Simulation summary

Ag₂Br₈NaSb in P2/m by r2SCAN+rVV10 => formation energy per atom -0.6 eV atom⁻¹
Br₆CsIn₂Ti in Cm by r2SCAN+U+rVV10 => energy above the convex hull 21 meV atom⁻¹, mass per unit volume 4.47 g/cm^3
CaLaNpO₆ in P3̄1c, 237Np Mössbauer spectrum by r2SCAN => Np isomer shift relative to NpAl₂ -83 mm/s, neptunium nuclear quadrupole coupling e²Qq 41.27 mm/s, principal EFG component V_zz at the Np site 21.1 ×10²¹ V/m², η of the EFG at Np 0.00
H₃O₅V₂ in Cm by HSE06 => computed E_gap 2.6 eV
Ac₂Na₃NpTe₆ in C2/m by r2SCAN+rVV10 => net magnetic moment μ 0.0 Bohr magnetons per atom
Mn₂NiO₆ in P3̄1m by r2SCAN+U => reflectance dip wavelength 620 nm, reflectance at the local minimum of the reflection spectrum 16 %
C₄H₃KO₄ in Pbcm by HSE06 => computed E_gap 4.7 eV
InSe₆Sn₃ in P2₁/m by r2SCAN+rVV10 => DOS at the Fermi level 0.11 per eV per atom
Al₃CaPd₂ in P6/mmm by r2SCAN => shear modulus 57.2 GPa, Young's modulus 145 GPa, Poisson's ratio σ 0.27, mass per unit volume 5.17 g/cm^3, hydrostatic bulk modulus 106 GPa, universal anisotropy 0.04
La₆MgNi₂ in Immm by r2SCAN => average volume per atom 30 A^3/atom
Ca₂K₃PaTe₆ in C2/m by r2SCAN+rVV10 => K 3p orbital occupancy per atom 6.0, occupied K 3p band centre relative to the VBM -13.28 eV, Pa 6d orbital occupancy per atom 2.8, Pa 5f orbital occupancy per atom 1.7, occupied Pa 5f band centre relative to the VBM -0.54 eV, Te 5s orbital occupancy per atom 1.8
SrHf2F11 in Ibam by HSE06 => computed E_gap 0.0 eV
H₃KRb₂ in Immm by HSE06 => computed smallest direct gap 4.05 eV, computed band gap with SOC 4.05 eV
InLaSe₄Sr₂ in P2/m by r2SCAN with spin–orbit coupling => VB spin splitting 0.00 meV, valence-band linear Rashba/Dresselhaus spin-splitting coefficient 0.00 eV Å, conduction-electron spin splitting 0.00 meV, coefficient α of the linear-in-k spin splitting in the conduction band 0.00 eV Å
C₆HCl₆N in Pbcm by r2SCAN+rVV10 => electron effective mass m_n* (density of states) 7.0 m_0, N_C (300 K) 4.7e+20 cm⁻³, CB1–CB2 separation 0.00 eV, hole effective mass 2.2 m_0, hole density-of-states effective mass 3.7 m_0, N_V (300 K) 1.8e+20 cm⁻³
Cl₄LaRb in Pnma by r2SCAN+rVV10 => nearest-neighbour La–Cl distance 2.89 angstrom, nearest-neighbour Rb–Cl distance 3.18 angstrom